First-principles data

With r²SCAN, we obtain for NiAl (CsCl structure) Σ3 (111)[1-10] STGB containing Cl substituted for Al (number of solute atoms per unit GB area = 1.76 nm⁻²) a shortest Cl-Ni distance of 2.32 Å, a shortest Cl-Al distance of 2.81 Å, a Bader charge of the Cl solute of -0.70 e and an expansion normal to the boundary, relative to the clean one of 0.10 Å. With r²SCAN, we obtain for Cl on the Ni site at the (111) twin boundary in MnP-type NiSi (number of solute atoms per unit GB area = 0.88 nm⁻²) a shortest Cl-Ni distance of 2.29 Å, a shortest Cl-Si distance of 2.31 Å and an expansion normal to the boundary, relative to the clean one of 0.11 Å.